Computed values

| compound | symmetry | case | functional | result |
|---|---|---|---|---|
| Ni3GeSi(11-20) slab | P-6m2 | 7.6 Å thick film | r2SCAN+rVV10 | mean density of states in a window of roughly ±0.2 eV centred on EF 0.499 states/eV per atom |
| CaAu5GaGe | Imm2 | - | DFT (PBEsol) | mean density of states in a window of roughly ±0.4 eV centred on EF 0.358 states/eV per atom; ω_max(Γ) of the simulation cell 230.8 cm⁻¹ |